First-principles data

When a (110)-oriented SrSbS2I surface (space group P21/m, No. 11) (4.2 Å film) is calculated with hybrid DFT (HSE06), the electron affinity is 3.4 eV.
When a (001)-oriented strontium molybdate surface (space group P21/c, No. 14) (10.5 Å film) is calculated with hybrid DFT (HSE06), the electron affinity is 2.7 eV.
When a (110)-oriented strontium hexafluorogermanate surface (space group Fm-3m, No. 225) (8.9 Å film) is calculated with N12, the electron affinity is 3.2 eV.
We ran DFT (PBEsol) on the (100) surface of Na2TlPS4 (space group I-42m) (7.0 Å film) and found that its electron affinity is 3.4 eV.
When a sheet of TaWReS6 (space group Cm) (3 layers) is calculated with HSE06+D3(BJ) (remark: doubtful), the electron affinity is 4.3 eV.
When a 2D form of HfTiSSe3 (space group C2/m, No. 12) (1 layer) is calculated with r²SCAN+D3(BJ), the electron affinity is 5.5 eV.
When a (100)-oriented Cd2HgS2Se surface (space group Cmc21, No. 36) (18.9 Å film) is calculated with DFT (PBEsol), the electron affinity is 4.8 eV.
We ran GAM on a 2D form of GaTeSiAs (space group P3m1, No. 156) (2 layers) (remark: doubtful) and found that its electron affinity is 4.4 eV.
When a (111)-oriented antifluorite potassium polonide surface (14.3 Å film) is calculated with DFT (r2SCAN), the electron affinity is 1.5 eV.
When a (110) surface slab of Ba2CaTeO6 (about 12 Å thick) is calculated with DFT (PBEsol), the electron affinity is 2.8 eV.
We ran hybrid DFT (HSE06) on a (010)-oriented Hg3Se2Te surface (space group Cc, No. 9) (20.0 Å film) and found that its electron affinity is 5.0 eV.
When a (11-20)-oriented MgCd2HgTe4 surface (space group R3m, No. 160) (4.6 Å film) is calculated with hybrid DFT (HSE06), the electron affinity is 3.2 eV.